First-principles data

amorphous Al2O3 with 7.2×10¹⁴ OH/cm², reaction MoCl5 → MoCl4* + Cl* at a full inhibitor layer of FC6H4NH2 (bound by FC6H4NH2 + OH* → C6H5NF* + H2O; 3.6 per nm²), less one molecule per cell,, 1.11 nm² slab cell, gas phase at 10 Pa; transition-state theory on rev-vdW-DF2//r²SCAN+rVV10 (remark: not checked against measurements; an unconfirmed saddle; one patch of a glass that a learned potential made; the slab has a lower form; with estimated vibrations); log10 of the rate constant from the adsorbed state in s⁻¹ at 400 °C: 6.8
amorphous HfO2 with 6.7×10¹⁴ OH/cm², reaction Hf(NMe2)4 → HfC8H24N4(H)* (in which the surface's O-H bond parts, with what it took from the surface in brackets; Hf(NMe2)4 = tetrakis(dimethylamido)hafnium) at a full inhibitor layer of isopropanol (bound by iPrOH + OH* → C3H7O* + H2O; 5.0 per nm²), 1.19 nm² slab cell, gas phase at 10 Pa; transition-state theory on HSE06-D3(BJ)//r²SCAN+rVV10 (remark: not checked against measurements; one patch of a glass that a learned potential made; with estimated vibrations); Arrhenius activation energy for reaction from the adsorbed state (250 °C): 2.24 eV; log10 of the rate constant from the adsorbed state in s⁻¹ at 250 °C: -11.6; log10 of the gross forward rate per site in s⁻¹ at 250 °C, not corrected for the reverse reaction: -20.3
amorphous Si3N4 with 4.3 NH2 and 4.3 NH per nm², carrying the product of N-H* + CoCp2 → N-Co(C5H5)* + CpH, reaction Co(C5H5)* + H2 → CoH(C5H5)* + H* (with that H on an atom that held the fragment), 1.16 nm² cell, gas at 10 Pa; transition-state theory on r²SCAN+rVV10 (remark: not checked against measurements; a bond of the adsorbed molecule is much longer than in the gas; includes a rearrangement of the surface; its edge-sharing tetrahedra may be unusually reactive; one patch of a glass that a learned potential made; the precursor's own reaction is doubtful; the product can fall back, so it assumes a further step that takes 1 s; the reference surface relaxed to a lower form; the slab has a lower form); log10 of the net rate per site in s⁻¹ at 150 °C, ignoring competing reactions: -5.0; log10 of the net rate per site in s⁻¹ at 250 °C, ignoring competing reactions: -6.1; log10 of the net rate per site in s⁻¹ at 350 °C, ignoring competing reactions: -6.8; log10 of the net rate per site in s⁻¹ at 450 °C, ignoring competing reactions: -7.3
TiN (100), bare, (dimethylamino)dimethyl(octyl)silane adsorbed, 1.78 nm² of surface per supercell; transition-state theory on rev-vdW-DF2//r²SCAN+rVV10 (remark: not checked against measurements; crowded by its periodic images); kB T² d ln k_des/dT for molecular desorption at 250 °C: 1.48 eV; base-10 logarithm of the rate constant for desorption of the intact molecule in s⁻¹ at 150 °C: 3.8; base-10 logarithm of the rate constant for desorption of the intact molecule in s⁻¹ at 250 °C: 7.2; base-10 logarithm of the rate constant for desorption of the intact molecule in s⁻¹ at 350 °C: 9.5; base-10 logarithm of the rate constant for desorption of the intact molecule in s⁻¹ at 450 °C: 11.1
amorphous SiO2 with 4.1×10¹⁴ OH/cm², (cyclopentadienyl)tris(dimethylamido)hafnium adsorbed on a full inhibitor layer of octylphosphonic acid (bound by OctPO3H2 + OH* → PC8H18O3* + H2O; 4.1 per nm²), 1.45 nm² slab cell, gas phase at 10 Pa; transition-state theory on HSE06-D3(BJ)//r²SCAN+rVV10 (remark: not checked against measurements; one patch of a glass that a learned potential made; the slab has a lower form; with estimated vibrations); log10 of the equilibrium fractional coverage by the intact molecule at 250 °C, ignoring reactions: -9.5
Ru(0001), with a quarter layer of O in hcp hollows (2×2), reaction O-[C3H9Si]* + Hf(NMe2)4 → O-Hf(NMe2)3* + [C3H9Si]NMe2 (Hf(NMe2)4 = tetrakis(dimethylamido)hafnium) at a full inhibitor layer of (dimethylamino)trimethylsilane (bound by SiMe3(NMe2) → SiC3H9* + C2H6N*; 1.1 per nm²), 1.76 nm² cell; r²SCAN+rVV10 (remark: an unconfirmed saddle); Si–N distance of the forming or breaking bond in the activated complex: 2.50 Å; Hf–O distance of the forming or breaking bond in the activated complex: 2.17 Å; Si–O distance of the forming or breaking bond in the activated complex: 1.69 Å; Hf–N distance of the forming or breaking bond in the activated complex: 2.16 Å
OH-terminated wz-CoO(0001), 5.7 bridge-bonded OH per nm², a model for cobalt's native oxide, reaction O-H* + Ru(EtCp)2 → O-Ru(EtCp)* + EtCpH (Ru(EtCp)2 = bis(ethylcyclopentadienyl)ruthenium) at a full inhibitor layer of (dimethylamino)trimethylsilane (bound by SiMe3(NMe2) + H* → SiC3H9* + C2H7N; 2.8 per nm²), 1.40 nm² slab cell, gas phase at 10 Pa; transition-state theory on rev-vdW-DF2//r²SCAN+rVV10 (remark: not checked against measurements; from a constrained structure, not a true saddle; the final products' energy is unknown; this method nearly closes the oxide's gap; with estimated vibrations); log10 of the net rate per site in s⁻¹ at 150 °C, ignoring competing reactions: -59.7; log10 of the net rate per site in s⁻¹ at 250 °C, ignoring competing reactions: -48.5; log10 of the net rate per site in s⁻¹ at 350 °C, ignoring competing reactions: -40.9
2×1 reconstruction of Si(100) with one NH2 and one H coadsorbed on each dimer and NH2 at the same end of every dimer in a row, reaction N-H* + RuO4 → N-RuO3(OH)*, 1.18 nm² slab cell, gas phase at 10 Pa; transition-state theory on rev-vdW-DF2//r²SCAN+rVV10 (remark: this method missed its lab check on sticking probabilities; a lower, reacted state exists; an electron probably moves on adsorption; with estimated vibrations); log10 of the rate constant from the adsorbed state in s⁻¹ at 250 °C: 2.4
bare Mo(110) slab, reaction Mo(CO)6 → Mo(CO)5* + CO* at a full inhibitor layer of acetic acid (bound by AcOH → C2H3O* + O* + ½ H2; 3.9 per nm²), 1.54 nm² slab cell, gas phase at 10 Pa; transition-state theory on r²SCAN+rVV10 (remark: not checked against measurements; from a constrained structure, not a true saddle; other bonds change too; with estimated vibrations); log10 of the net rate per site in s⁻¹ at 150 °C, ignoring competing reactions: -8.8; log10 of the net rate per site in s⁻¹ at 250 °C, ignoring competing reactions: -7.8; log10 of the net rate per site in s⁻¹ at 350 °C, ignoring competing reactions: -7.1
bare Co(0001) slab, reaction Ru(tmm)(CO)3 → C7H5O3Ru* + H* (by C-H scission; Ru(tmm)(CO)3 = tricarbonyl(trimethylenemethane)ruthenium) at a full inhibitor layer of butylphosphonic acid (bound by BuPO3H2 → PC4H10O3* + ½ H2; 5.4 per nm²), less one molecule per cell,, 1.47 nm² of surface per supercell; rev-vdW-DF2//r²SCAN+rVV10 (remark: not checked against measurements; an unconfirmed saddle; the inhibitors move aside, over an unknown barrier; the top may be a constrained point on the way into the layer); apparent activation energy relative to the separated reactants: 1.97 eV; activation energy from the adsorbed state: 2.56 eV; ΔETS, inhibited minus uninhibited surface, each at its best site: 4.16 eV
GaN(0001), with OH on three in four of the top Ga atoms and H2O on the rest, reaction O-H* + MoO2Cl2 → O-MoOCl2(OH)*, 1.05 nm² cell; optB88-vdW//r²SCAN+rVV10 (remark: r2SCAN+rVV10 missed its lab check on barriers; other bonds change too; the polar slab has an unscreened field; the slab has a lower form); apparent activation energy relative to the separated reactants: -0.63 eV
bare W(110) slab, reaction C7H18NSi* → CH2* + C6H16NSi* at a full inhibitor layer of (diethylamino)trimethylsilane (bound by SiMe3(NEt2) → SiC7H18N* + ½ H2; 2.0 per nm²), 1.48 nm² of surface per supercell; transition-state theory on r²SCAN+rVV10 (remark: this method missed its lab check on layers' densities and losses; with estimated vibrations); Arrhenius activation energy Ea,f of the forward step, T = 250 °C: 0.14 eV; log10 of the forward pre-exponential factor (in s⁻¹) at 250 °C: 12.6; common logarithm of the forward-reaction rate coefficient in s⁻¹ at 250 °C: 11.3; log10 of the gross forward rate per site in s⁻¹ at 250 °C, not corrected for the reverse reaction: 11.3
Si0.5Ge0.5(100) with Si-OH and Ge-H on every dimer, zigzagging between the two sides of the row, reaction O-H* + RuO4 → O-RuO3(OH)*, 1.22 nm² slab cell, gas phase at 10 Pa; transition-state theory on optB88-vdW//r²SCAN+rVV10 (remark: r2SCAN+rVV10 missed its lab check on sticking probabilities; a lower path may exist; a lower, reacted state exists; an electron probably moves on adsorption; one random arrangement of the alloy; the product can fall back, so it assumes a further step that takes 1 s; with estimated vibrations); log10 of the net rate per site in s⁻¹ at 150 °C, ignoring competing reactions: -5.5; log10 of the net rate per site in s⁻¹ at 250 °C, ignoring competing reactions: -7.0; log10 of the net rate per site in s⁻¹ at 350 °C, ignoring competing reactions: -8.1; log10 of the net rate per site in s⁻¹ at 450 °C, ignoring competing reactions: -8.8
bare Pt(111) slab, HfCl4 adsorbed on a full inhibitor layer of butylphosphonic acid (bound by BuPO3H2 → PC4H10O3* + ½ H2; 4.8 per nm²), 1.67 nm² of surface per supercell; optB88-vdW//r²SCAN+rVV10 (remark: not checked against measurements; includes a rearrangement of the surface); adsorption energy for molecular (undissociated) adsorption, negative if favourable: -0.95 eV
TiC (100), bare, reaction Ru(EtCp)2 → C14H17Ru* + H* (by C-H scission; Ru(EtCp)2 = bis(ethylcyclopentadienyl)ruthenium), 1.21 nm² of surface per supercell; optB88-vdW//r²SCAN+rVV10 (remark: not checked against measurements); reaction energy from the separated reactants to the adsorbed products: -0.25 eV
bare Cu(111) slab, reaction Ru(tmm)(CO)3 → Ru(tmm)(CO)2* + CO* (Ru(tmm)(CO)3 = tricarbonyl(trimethylenemethane)ruthenium) at a full inhibitor layer of butyl(dimethylamino)dimethylsilane (bound by SiMe2(nBu)(NMe2) → SiC8H20N* + ½ H2; 1.3 per nm²), 1.48 nm² slab cell, gas phase at 10 Pa; transition-state theory on r²SCAN+rVV10 (remark: not checked against measurements; from a constrained structure, not a true saddle; the inhibitors move aside, over an unknown barrier; the top may be a constrained point on the way into the layer; the top may be too high; with estimated vibrations); log10 of the pre-exponential factor for the reaction from the adsorbed state in s⁻¹ at 250 °C: 13.0